Calculated properties

## Tl(0001) on a monazite-type LaPO4(001) substrate
r²SCAN+rVV10 with HSE06 band edges results
electron barrier: 2.67 eV

## rock-salt NdS(100)/cubic BP(100)
r²SCAN+rVV10 with HSE06 band edges results
remark: this method failed a lab check: a barrier's change between two metals on one substrate; 4f levels left out
electron barrier: 1.36 eV
hole barrier: 0.59 eV